{"formula": "BAlPSb", "sg": "P-4m2", "xc": "PET-OMAD-S (machine-learned potential)", "G_H [GPa]": 35.41, "E_Hill [GPa]": 93.61, "elastic tensor component C11 [GPa]": 139.3, "elastic tensor component C12 [GPa]": 43.81, "elastic tensor component C13 [GPa]": 67.46, "elastic tensor component C33 [GPa]": 161.5}
{"formula": "Sr4CrFeO6", "sg": "C2/m", "case": "uniaxial strain ∥ [001]: -0.8%", "xc": "r2SCAN", "magnetization M [μ_B/atom]": 0.00}